| compound | symmetry | theory | ε∞ (r2SCAN) |
|---|---|---|---|
| Ca2MgTe3 | P6_3/mcm | DFT-r2SCAN | 6.37 |
| SrZn2P2 | P-3m1 | DFT-r2SCAN | 9.51 |
| MgHgSi2P4 | I-4 | DFT-r2SCAN | 9.72 |
| In2Se2S | I4_1md | DFT-r2SCAN | 4.93 |
| La3Bi2Ga3O12 | I4_1/acd | DFT-r2SCAN | 4.73 |
| LuBiO4 | P4/nbm | DFT-r2SCAN | 5.75 |
| La8Sc8SbAsSe20Br2 | P1 | DFT-r2SCAN | 8.54 |
| GeSi8C9 | I-4m2 | DFT-r2SCAN | 6.64 |
| Cs2AgLaCl6 | Fm-3m | DFT-r2SCAN | 2.99 |
| Ca2MgSn2S5 | R-3m | DFT-r2SCAN | 7.38 |
| Li4BaCa2Si2N6 | C2/m | DFT-r2SCAN | 4.81 |
| NaCuTe | I4_1md | DFT-r2SCAN | 7.58 |